Compound & System & Functional & Remark & Final-state (screening) contribution to the Zn 2p3/2 binding energy shift from the substrate line [eV] \\
\hline
hydroxylated wurtzite ZnO(0001), with 5.6 bridging OH per nm² & surface Zn atom (bonded to 3 O, and to Cl of the adsorbate; 1.4 Å below the adsorbate-free surface's top heavy atom) beside reacted Cl2 (split into Cl (on Zn) and Cl (on O and Zn)), coverage 0.92 per nm² & r²SCAN ΔSCF on r²SCAN+rVV10 geometries & its lab check passed, but had no case like this; the slab has an unscreened polarization field; other products may be lower & 0.07 \\